{"formula": "α-cristobalite SiO2(101) with 4.9 single silanols per nm²", "case": "band of the Si-O stretch of OH bonded to Si (mixed with the bend of OH bonded to Si; motion of the slab's own bonds; the lower in wavenumber of 2 such; 2 modes per cell) at the reacting site after the step Hf-O-H* + HfCl4 → Hf-O-HfCl3* + HCl (earlier: HfCl4 binds at O-H and loses Cl as HCl, then H2O replaces the grafted group's Cl with OH, releasing HCl (three times)), 1.6 nm² cell", "xc": "r2SCAN+rVV10", "remark": "such values missed their lab check in r2SCAN+rVV10; the product may have lower forms", "harmonic wavenumber of the band's lowest mode [cm-1]": 900, "harmonic wavenumber of the band's highest mode [cm-1]": 909, "harmonic wavenumber (as seen by a field normal to the surface) [cm-1]": 900, "harmonic wavenumber (as seen by a field parallel to the surface) [cm-1]": 906}
{"formula": "gaseous Al(O2CH)", "case": "name: (formato)aluminium", "xc": "G0W0@ωB97X-D3(BJ)//ωB97X-D3(BJ)", "binding energy of occupied level 1 (counted from the highest, with levels of like energy grouped) [eV]": 8.6}
{"formula": "HfO2 (polar orthorhombic Pca2₁) doped with Gd on 12.5% of the cation sublattice and charge-balanced by vacancies on 3.12% of O sites", "case": "(001) film biaxially strained by 0%, one Hf28Gd4O62 SQS, P reversal in 32 f.u., lowest path found, path unconstrained", "xc": "HSE06 on r2SCAN+rVV10 geometries", "remark": "not checked against measurements; the saddle is unconfirmed", "switching barrier [meV per formula unit]": 39.3}
{"formula": "reaction Ta(Cp)* → Ta* + (Cp)* on Si-terminated TaSi2(10-12) precovered with 15.7 Si per nm²", "case": "in-plane cell area 1.53 nm²", "xc": "RPBE//rev-vdW-DF2", "remark": "the layer has a lower arrangement that the search missed; the layer is metastable; DFT didn't follow the whole path; the clean surface's value is doubtful", "energy of the transition state less that on the clean surface, both relative to the gas [eV]": 1.12}
{"formula": "WC", "sg": "No. 187", "case": "WC prototype, tensile loading in the [0001] direction at fixed hydrostatic pressure P = 8 GPa, other stresses relaxed, stress and strain referenced to equilibrium at P", "xc": "DFT (r2SCAN)", "remark": "past the first instability in r2SCAN", "true tensile stress (at 15% tensile strain) [GPa]": 98.8, "true tensile stress (at 17.5% tensile strain) [GPa]": 107.2, "true tensile stress (at 20% tensile strain) [GPa]": 113.0, "true tensile stress (at 22.5% tensile strain) [GPa]": 116.5, "true tensile stress (at 25% tensile strain) [GPa]": 118.2, "true tensile stress (at 27.5% tensile strain) [GPa]": 119.0}
{"formula": "amorphous Ta2O5 with 4.7×10¹⁴ OH/cm²", "case": "reaction O-H* + O-Zr(C5H5)(NMe2)2* → (O)2Zr(C5H5)(NMe2)* + HNMe2 (later ligand exchange; following O-H* + ZrCp(NMe2)3 → O-Zr(C5H5)(NMe2)2* + HNMe2; the grafted Zr is bonded to one O of the surface; one surface proton has also moved), A = 1.27 nm² per surface cell", "xc": "r2SCAN+rVV10", "remark": "this method missed its lab check on barriers; a higher saddle may lie on the way; one patch of a glass that a learned potential made; the forward barrier counts from a state in which a bond has already changed; the saddle covers only a later part of the step; the saddle may be that of another motion; the starting surface has a lower form", "activation barrier (from the start of the path) [eV]": 0.15, "overall barrier (largest rise from any state to a later one, desorption included) [eV]": 0.93}
{"formula": "diffusion of the interstitial H along the coincidence interface of RuAl(110) with Si-terminated 3C-SiC(111)", "case": "13:20 heterointerface supercell, azimuthal angle 16.1°, misfit strain of 0.8% and -1.3% accommodated in SiC", "xc": "RPBE", "remark": "the same calculation in r2SCAN missed its lab check; an idealized interface", "migration barrier (along [001]) [eV]": 0.88, "migration barrier (along [1-10]) [eV]": 0.88, "migration barrier in the easiest direction minus the bulk's [eV]": 0.68, "migration barrier in the easiest direction minus the bulk's, plus the segregation energy [eV]": 0.00}
{"formula": "GeO2 in the amorphous state", "case": "reaction Ge-O + NH3 → Ge-NH2 + H-O of one molecule with one Ge-O bond, for one 1.75 Å Ge–O bond chosen for its low-energy transition state, attacked Ge coordinated by 4 O, leaving O by 2 Ge, Ge–O–Ge angle 160°", "xc": "r2SCAN+rVV10", "remark": "a learned potential made the glass", "zero-point correction to the energy of the molecule beside the bond before it reacts (relative to the free gas and the empty glass) [eV]": 0.15}
{"formula": "HfZrO4", "sg": "No. 7", "case": "N_{O}–N_{O} center, polar orthorhombic phase, Hf and Zr in alternate (001) planes, charge +3, spin 1/2, on the O site with 2 Hf and 1 Zr at a mean 2.11 Å and the O site with 2 Hf and 2 Zr at a mean 2.19 Å, about C1 symmetry, nucleus: O with 2 Zr at 1.97 to 2.15 Å and 1 Hf at 2.09 Å, 3.07 Å from the atom with the most spin", "xc": "hybrid DFT (HSE06)", "principal ¹⁷O hyperfine value (smallest in size) [MHz]": 1.63, "principal ¹⁷O hyperfine value (middle in size) [MHz]": 2.18, "principal ¹⁷O hyperfine value (largest in size) [MHz]": -9.87, "core-polarization part of the isotropic ¹⁷O hyperfine coupling [MHz]": 3.27}
{"formula": "amorphous oxide of Ga and Zn in the atomic ratio 1:1", "case": "O atom (of a hydroxyl; neighbours Ga at 1.85 Å (which has 4 O), Zn at 1.97 Å (4 O); H at 0.971 Å; 0.97 Å from the defect) at interstitial H (charge +1; as a hydroxyl; nearest metals Ga at 2.4 Å, Zn at 2.6 Å, Ga at 2.7 Å, Zn at 2.9 Å and Ga at 3.1 Å)", "xc": "r2SCAN with half a core hole", "remark": "such values missed their lab check; a learned potential made the glass", "shift of the onset of the O K-edge absorption (relative to the same atom without the defect) [eV]": 2.26, "shift of the centroid of the O K-edge absorption (relative to the same atom without the defect) [eV]": 1.13}
{"formula": "WSe2 in the monolayer limit", "case": "one impact of a neutral 15 eV Ar atom, normal incidence, impact parameter 0.51 Å to a topmost Se and 1.48 Å to W at 1.7 Å below the top, T = 0 K, at maximum force on the projectile", "xc": "HSE06 on r2SCAN geometries", "remark": "not checked against measurements; one trajectory, not a mean", "potential energy (relative to the slab at rest and the projectile far away) [eV]": 9.73}
{"formula": "a-InGaZnO (In:Ga:Zn = 1:1:4)", "case": "O atom (bonded to 2 Ga and 2 Zn; 3.58 Å from the defect) at interstitial H (charge +1; as a hydroxyl; nearest metals Zn at 2.4 Å, Ga at 2.4 Å, Zn at 2.6 Å, In at 2.7 Å and Ga at 2.8 Å)", "xc": "LAK on r2SCAN geometries", "remark": "such values missed their lab check; a learned potential made the glass; includes a lasting rearrangement of the glass", "quadrupole coupling C_Q of ¹⁷O [MHz]": 1.79}
{"formula": "a-InGaZnO (In:Ga:Zn = 1:2:1)", "case": "Ga atom (bonded to 4 O; 3.99 Å from the defect) at an O vacancy holding one H (charge +1; as H on metal; the missing O was bonded to 1 In, 1 Ga and 1 Zn; nearest metals Zn at 2.0 Å, Ga at 2.0 Å, In at 2.9 Å, Ga at 3.1 Å and Ga at 3.2 Å)", "xc": "LAK on r2SCAN geometries", "remark": "such values missed their lab check; a learned potential made the glass", "quadrupole coupling C_Q of ⁷¹Ga [MHz]": -10.8}
{"formula": "Si(100)-(2×1) with one NH2 and one H coadsorbed on each dimer in a non-alternating arrangement along the row", "case": "surface Si atom (bonded to H and 2 Si, and to C of the adsorbate; 1.6 Å below the adsorbate-free surface's top heavy atom) beside reacted HCOOH (inserted into a surface Si-Si bond), adsorbate coverage of 0.85 per nm²", "xc": "PBEsol ΔSCF on r2SCAN+rVV10 geometries", "remark": "other products may be lower", "core-level Si 2p3/2 binding energy (from the vacuum level of the adsorbate-free surface, calibrated to one measured line) [eV]": 103.88, "core-level Si 2p3/2 binding-energy shift (relative to the substrate's own line) [eV]": 0.49}
{"formula": "Ga–O bond cleavage in GaCl2(H2O)-OGa(OH)2(H2O) (a cluster model of Ga2O3) by HF together with H3O⁺ in aqueous solution", "case": "via initial addition of the incoming ligand to the metal, 1 M etchant as a preformed complex, 3 added explicit waters", "xc": "ωB97M-V/SMD//B3LYP-D4", "remark": "this method missed its lab check; rough, as its top isn't a saddle; the metal has fewer neighbors than in many solids, so may react far more easily than its film; the metal may hold too few waters; ωB97M-V's barriers on metals are below measured ones; forms with a further bridge, which can be much lower, were left out", "Gibbs energy barrier at 25 °C (largest rise from the reactants or any minimum reached first) [kJ/mol]": 23.5, "log10 of the Eyring rate per bond in s⁻¹ (25 °C, 1 mol/L of preassociated etchant)": 8.7}
{"formula": "adsorbed CH2CC on Al-terminated Ni2Al3(10-11)", "xc": "optB88-vdW//rev-vdW-DF2", "remark": "the same calculation in rev-vdW-DF2 missed its lab check", "formation energy (against CH4(g) and H2(g)) [eV]": 3.32}
{"formula": "reaction Ru(cod)(CO)3* → Ru(CO)3* + cod* on Ru(0001) precovered with 10.1 H per nm²", "case": "1.59 nm² cell, cod: 1,5-cyclooctadiene", "xc": "optB88-vdW//rev-vdW-DF2", "remark": "the same calculation in rev-vdW-DF2 missed its lab check on clean surfaces' barriers; a bond is so stretched that an adsorbate may be little more than its pieces; a ligand is bound by another atom than usual; the search may have missed a lower arrangement of the layer; only an estimate, as no saddle converged", "activation barrier from the adsorbed reactant [eV]": 2.53}
{"formula": "phosphorus atom adsorbed on the Si termination of ZrSi2(021)", "case": "cell axes with c < a < b, P density 1.6 nm⁻², most stable configuration", "xc": "rev-vdW-DF2", "remark": "this method missed its lab check on pure metals", "adsorption energy (P taken from gaseous PH3 minus 3/2 H2, negative if exothermic) [eV]": -1.49}
{"formula": "rhombohedral LaAlO3", "sg": "R-3c", "case": "Mg on Al's site next to Si on Al's site, in its lowest form at each charge", "xc": "hybrid DFT (HSE06)", "remark": "rough, as the host's stress is far from linear; not checked against measurements", "pressure coefficient of the transition level's height above the valence band (+1/0) [meV/GPa]": -5, "pressure coefficient of the transition level's depth below the conduction band (+1/0) [meV/GPa]": -4}
{"formula": "hydrolytic Ge–O scission in aqueous acid (H3O⁺) of the Ge(OH)3-OSiH3 cluster representing the oxide of SiGe", "case": "6 added explicit waters, c(etchant) = 1 mol/L, associative path instead of the lowest path located", "xc": "r2SCAN-D4/SMD//B3LYP-D4", "remark": "this method missed its lab check; probably too high, as the hydronium must stay beside the bond", "Gibbs energy barrier at 25 °C (largest rise from the reactants or any minimum reached first) [kJ/mol]": 40.5}
{"formula": "AlN", "case": "Be_{Al} defect, spin magnetic moments of 1 and 0 μB in charge states 0 and -1, respectively", "xc": "HISS", "mass-weighted displacement ΔQ between the charge states (0/-1) [amu^½ Å]": 2.18, "largest displacement of an atom between the charge states (0/-1) [Å]": 0.48}
{"formula": "wurtzite GaN", "sg": "P63mc", "case": "In on Ga's site next to Mn on Ga's site, charge +2, spin 1, about C1 symmetry, nucleus: Ga with 4 N at 1.92 to 2.03 Å, 3.19 Å from the atom with the most spin", "xc": "DD-PBE0 on HSE06 geometries", "remark": "the isotropic part lacks core polarization", "isotropic ⁶⁹Ga hyperfine coupling a [MHz]": 23.5, "axial ⁶⁹Ga hyperfine coupling b (A∥ = a + 2b) [MHz]": 1.91}
{"formula": "hydroxylated m-HfO2(-111) with 2.3 terminal OH, 2.3 bridging OH and 2.3 H2O per nm²", "case": "reaction O-H* + Hf(NMe2)4 → O-Hf(NMe2)3* + HNMe2 (first ligand exchange), in-plane supercell area of 1.31 nm²", "xc": "r2SCAN+rVV10", "remark": "charges from the smooth valence density", "Bader charge of the reacting H atom at the transition state [e]": 0.64, "Bader charge of the reacting Hf atom at the transition state [e]": 2.45, "Bader charge of the reacting N atom at the transition state [e]": -1.30}
{"formula": "the first intermediate in the aqueous cleavage of the Al-N bond of Al(OH)2(H2O)-NHAl(OH)2(H2O) (a cluster model of AlN) by two HF", "case": "3 further explicit waters, etchant at 1 mol/L, its parts already together, a path on which the metal first binds the new group; at this point: with the bond whole and a new group other than water on the metal", "xc": "ωB97M-V/SMD//B3LYP-D4", "Al-F Wiberg bond order (new bond)": 0.49}
{"formula": "the reaction CH3OH* → CH2OH* + H* on Rh(211) precovered with 1.7 hfac per nm²", "case": "1.78 nm² cell, hfac: hexafluoroacetylacetonate", "xc": "rev-vdW-DF2", "remark": "not checked against measurements; the layer has a lower arrangement that the search missed; the search may have missed a lower arrangement of the layer", "reaction energy (each species adsorbed separately) [eV]": -0.08}
{"formula": "dissociation of adsorbed Si2H6 into SiH3SiH2* and H* on Si-terminated NbSi2(10-12) bearing 7.8 CH3O per nm²", "case": "in-plane cell area 1.53 nm²", "xc": "harmonic transition-state theory on optB88-vdW//rev-vdW-DF2", "remark": "the same calculation in rev-vdW-DF2 missed its lab check on clean surfaces' barriers; the surface itself rearranges; the barrier may be far too high, as the top wasn't joined to the reactant; no saddle, as the path falls straight to the products", "log10 of the reaction probability per collision from the gas (300 °C, if the layer doesn't block it)": -13.4}
{"formula": "monoclinic Ga2O3", "case": "Ti_{Ga} defect, Ga site with O coordination number 6 and average bond distance 2.00 Å, supercell moment 0 μB for charge +1, 1 μB for charge 0", "xc": "DFT (r2SCAN)", "remark": "from an extrapolated curve; such values missed their lab check", "relaxation energy (charge 0, from the geometry of charge +1) [eV]": 0.77, "Huang Rhys factor (charge 0, from the geometry of charge +1)": 14}
{"formula": "the aqueous cleavage of the Si-N bond of Si(NH2)(OH)2-N(SiH3)2 (a cluster model of silicon nitride) by OH⁻ with N(CH3)4⁺", "case": "3 further explicit waters, etchant at 1 mol/L, its parts already together, associative path", "xc": "B3LYP-D4/C-PCM", "remark": "this method missed its lab check; ωB97M-V's Si-N barriers are far below those from measured etch rates", "Gibbs energy rise at 25 °C (between the two points that set ωB97M-V's barrier) [kJ/mol]": 70.3}
{"formula": "antipolar orthorhombic (Pbca) ZrO2 with N on 3.12% of the anion sites and F on 3.12% of the anion sites", "case": "stress-free, Zr32O60N2F2 cell", "xc": "DFT (r2SCAN)", "remark": "not checked against measurements", "energy relative to the polar Pca21 phase [meV per formula unit]": -11.3}
{"formula": "Pca2₁ Hf0.5Zr0.5O2 with 3.12% Y on cation sites and 1.56% H on anion sites", "case": "zero stress, single Zr16Hf15YO63H SQS, lowest-energy unconstrained switching path found, 32 f.u. reversed", "xc": "r2SCAN+rVV10", "remark": "not checked against measurements; its saddle is one of uniform reversal", "switching barrier [meV per formula unit]": 55.6}
{"formula": "SiHI3(a) → SiHI2(a) + I(a) on CoSi2(110)-Co/Si", "xc": "RPBE//rev-vdW-DF2", "remark": "not checked against measurements", "reaction energy (each species adsorbed separately) [eV]": -1.18}
{"formula": "amorphous oxide of In and Ga in the atomic ratio 1:2", "case": "H atom (of a hydroxyl; nearest O at 0.970 and 2.18 Å; its O has Ga at 1.96 Å (which has 4 O), Ga at 2.23 Å (5 O), In at 2.38 Å (6 O)) at an O vacancy holding two H (charge +2; as one H on metal and a hydroxyl; the missing O was bonded to 3 Ga; nearest metals Ga at 1.8 Å, Ga at 2.3 Å, Ga at 2.7 Å, Ga at 3.0 Å and Ga at 3.0 Å)", "xc": "DFT (r2SCAN)", "remark": "such values missed their lab check, which had only other elements; a learned potential made the glass", "quadrupole coupling C_Q of ²H [MHz]": 0.283, "field-gradient asymmetry η": 0.05}